Computed values

Within DFT (r2SCAN), Zr2CuSi4 (Cmcm, no. 63) is found to have an average Bader charge of Zr of 1.46 e, an average Bader charge of Cu of -0.28 e and an average Bader charge of Si of -0.66 e.
K2NaBiBr6 (P2_1/c, no. 14) was studied in r2SCAN+rVV10, where its average Bader charge of K equals 0.86 e, its average Bader charge of Na equals 0.87 e, its average Bader charge of Bi equals 1.54 e and its average Bader charge of Br equals -0.69 e.
Within DFT (r2SCAN), CrRhAs (P-62m, no. 189) is found to have an average Bader charge of Cr of 0.98 e, an average Bader charge of Rh of -0.46 e and an average Bader charge of As of -0.52 e.
Ba2Rh2GeSi (P4mm, no. 99) was studied in r2SCAN+rVV10, where its average Bader charge of Ba equals 0.97 e, its average Bader charge of Rh equals -0.83 e, its average Bader charge of Ge equals -0.41 e and its average Bader charge of Si equals 0.12 e.
Within DFT (r2SCAN), Ba13Y6F43 (R3, no. 146) is found to have an average Bader charge of Ba of 1.69 e, an average Bader charge of Y of 2.41 e and an average Bader charge of F of -0.85 e.
C26H24Cl2N8NiO10S2 (P-1, no. 2) was studied in r2SCAN+rVV10, where its average Bader charge of Ni equals 1.29 e, its average Bader charge of C equals 0.27 e, its average Bader charge of O equals -1.08 e, its average Bader charge of N equals -1.02 e, its average Bader charge of H equals 0.14 e and its average Bader charge of S equals 0.40 e.
Tl2PbNpCl8 (P2/m, no. 10) was studied in r2SCAN+U, where its average Bader charge of Tl equals 0.78 e, its average Bader charge of Pb equals 1.37 e, its average Bader charge of Np equals 2.36 e and its average Bader charge of Cl equals -0.66 e.
Ti6AlC4 (Cmcm, no. 63) was studied in DFT (r2SCAN), where its average Bader charge of Ti equals 1.50 e, its average Bader charge of Al equals -1.24 e and its average Bader charge of C equals -1.94 e.
Within DFT (r2SCAN), Mn3CrSe6 (R3, no. 146) is found to have an average Bader charge of Mn of 1.19 e, an average Bader charge of Cr of 1.24 e and an average Bader charge of Se of -0.80 e.
Within DFT (r2SCAN), Ba4HfN4 (P-1) is found to have an average Bader charge of Ba of 1.31 e, an average Bader charge of Hf of 2.13 e and an average Bader charge of N of -1.84 e.
Pd2Zn (I4/mmm, no. 139) was studied in DFT (r2SCAN), where its average Bader charge of Pd equals -0.26 e and its average Bader charge of Zn equals 0.52 e.
La6CoPt2 (P2_1/c, no. 14) was studied in DFT (r2SCAN), where its average Bader charge of La equals 0.95 e, its average Bader charge of Co equals -1.53 e and its average Bader charge of Pt equals -2.08 e.
BaIrZn3 (Imma) was studied in DFT (r2SCAN), where its average Bader charge of Ba equals 1.31 e, its average Bader charge of Ir equals -1.40 e and its average Bader charge of Zn equals 0.03 e.
Li6Sr3Ta2O11 (Pmma) was studied in DFT (r2SCAN), where its average Bader charge of Li equals 0.89 e, its average Bader charge of Sr equals 1.59 e, its average Bader charge of Ta equals 2.92 e and its average Bader charge of O equals -1.45 e.
Within r2SCAN+rVV10, CsAcVS4 (P2_1/m, no. 11) is found to have an average Bader charge of Cs of 0.83 e, an average Bader charge of Ac of 2.09 e, an average Bader charge of V of 1.53 e and an average Bader charge of S of -1.11 e.
Within r2SCAN+rVV10, Tl3GdBr6 (C2, no. 5) is found to have an average Bader charge of Tl of 0.69 e, an average Bader charge of Gd of 2.00 e and an average Bader charge of Br of -0.68 e.